{"formula": "Ti6ZnAs2", "sg": "No. 189", "case": "(10-10) surface, slab thickness = 17.8 Å", "xc": "DFT-HSE06", "work function [eV]": 3.73}
{"formula": "TiWNi2Si2", "sg": "No. 11", "case": "(010) surface, slab thickness = 3.6 Å", "xc": "DFT-PBEsol", "work function [eV]": 4.63}